Simulation summary

[PBEsol] Ru2P3N [Pm]: ΔEf = -0.3 eV/atom
[PBEsol] Ba2Cu2HfS5(010) surface [C2/m, #12], 3.9 Å thick: surface energy per unit area = 0.5 J m⁻²
[r²SCAN] BC4KN4 [I41/a, #88], V_K⁰, periodic cell with 40 atoms: mean outward NN displacement Δr around the defect = 0.187 Å, largest atomic shift in the host crystal = 0.258 Å
[HSE06] Cd4S4TeZn [Cm, #8], V_Cd⁰ (site 2 of 4), periodic cell with 30 atoms: calculated largest energy gap near the Fermi level = 0.731 eV, calculated HOMO-LUMO gap = 0.000 eV
[r²SCAN+D3(BJ)] F3Na2O4SV [P-1, #2]: largest local magnetic moment (spin contribution) = 1.628 Bohr magnetons
[HSE06] Au2Ta3(001) surface [I4/mmm, #139], 15.2 Å thick (remark: doubtful: it includes the strain energy of another functional's geometry): surface energy per unit area = 1.9 J m⁻²
[EAM (force field)] Co3PdTi4 [R-3m, #166]: mean atomic volume = 15 Å^3/atom
[SCAN] Sc6As3Sb2Bi [C2/m]: D(E) averaged from about 0.4 eV below to about 0.4 eV above EF = 0.188 states/eV per atom
[HSE06] RbPO3 [P21/c], Cs substituting for Rb, 1 in 8: lattice constant a = 6.622 Å, cell length b = 4.292 Å, c = 13.41 Å, avg. dopant–NN distance (7 neighbors) = 3.122 Å, relative change in mean atomic volume = 1.677 %
[HISS] 2H AlCu3 martensite: D(E) averaged from about 0.4 eV below to about 0.4 eV above EF = 0.226 states/eV per atom
[PBEsol] Co3Ru2, (100) film, ~11 Å thick ({211} of the parent cubic lattice) (remark: doubtful): workfunction = 4.8 eV
[SevenNet-l3i5 (machine-learned potential)] PtSn3Sr [Fmm2, #42]: mean atomic volume = 27 Å^3/atom